Calculated properties

RPBE predicts that a single Rh adatom on Os(0001) (remark: the same calculation in r2SCAN+rVV10 missed its lab check on metal adatoms) has an E_ads (vs. isolated atom, negative = bound) of -4.806 eV.